Calculated properties

r2SCAN+rVV10 gives the reaction HfCp(OMe)3 → Hf(C5H5)(OMe)2* + OMe* (with one of the surface's OH pulled off it and onto the Hf; HfCp(OMe)3 = (cyclopentadienyl)trimethoxohafnium) on monoclinic ZrO2(-111), hydroxylated (4.5 bridging OH per nm²) (1.33 nm² cell) (remark: this method missed its lab check on barriers) a saddle-point energy relative to the isolated reactants of -2.36 eV.
optB88-vdW//rev-vdW-DF2 predicts that cyclo[CCCHCHCH] adsorbed on Mo/Si-terminated tetragonal MoSi2(110) (remark: the same calculation in rev-vdW-DF2 missed its lab check) has a formation energy relative to CH4(g) and H2(g) of 4.77 eV.
ωB97X-D3(BJ) predicts that gaseous CoOI⁺ (quartet, rearranged, cation of: iodooxocobalt) has a harmonic vibrational wavenumber (mode 1 of 3, in increasing order) of 168 cm^-1, a harmonic vibrational wavenumber (mode 2 of 3, in increasing order) of 576 cm^-1 and a harmonic vibrational wavenumber (mode 3 of 3, in increasing order) of 660 cm^-1.
transition-state theory on HSE06-D3(BJ)//r2SCAN+rVV10 gives the reaction RuO4 → RuO4* (in which the surface's Si-N bond parts) at a full inhibitor layer of trichloro(propyl)silane (bound by Si(nPr)Cl3 + H* → SiC3H7Cl2* + HCl; 2.6 per nm²) on amorphous Si3N4 with 4.3 NH2 and 4.3 NH per nm² (1.16 nm² cell, gas at 10 Pa) (remark: not checked against measurements; from a constrained structure, not a true saddle; its edge-sharing tetrahedra may be unusually reactive; its electronic state is in doubt; one patch of a glass that a learned potential made; the slab has a lower form; with estimated vibrations) a log10 of the forward rate constant from the adsorbed state (s⁻¹) at 250 °C of -29.1.
RPBE ΔSCF on r2SCAN+rVV10 geometries predicts that a C atom (in C4H9S; bonded to 2 H, C and S) of reacted BuSH (split into C4H9S (on Mo) and H (on Mo)) on Mo(110), with half a layer of O in threefold hollows (2×1) (coverage 0.89 per nm²) (remark: its lab check passed, but had no case like this; other products may be lower) has a C 1s BE (vs. EF, one-point calibration to experiment) of 284.63 eV.
rev-vdW-DF2//r2SCAN+rVV10 gives the reaction Cl* + H* → HCl(g) (recombinative desorption) at neighbouring atoms of two dimers in one row (Ge-Cl and Ge-H) on otherwise clean Ge(001) 2×1 surface with one substitutional B atom dimerised with the first atom (2.56 nm² cell) (remark: r2SCAN+rVV10 missed its lab check on barriers) a reaction barrier of 1.39 eV, a reverse barrier from the adsorbed products of 0.17 eV and an overall activation energy, largest rise from any state to a later one, with desorption included of 1.42 eV.
scalar-relativistic CCSD(T) predicts that the isolated neutral As–In diatomic system (lowest electronic state found, classical scattering by the repulsive part of the potential, by centre-of-mass energy) (remark: not checked against measurements) has a σm at 100 eV of 4.54 Å² and a σm at 300 eV of 2.94 Å².
ωB97M(2)//PBE0-D3(BJ) predicts that the gas-phase reaction Al(C2H5)2(dmap) → Al(CH3N(CH2)CH2CH(CH3)O)(C2H5) + C2H6 (dmap: 1-dimethylamino-2-propoxide) (remark: not checked against measurements) has a ΔrH(298 K) of 94.7 kJ mol⁻¹.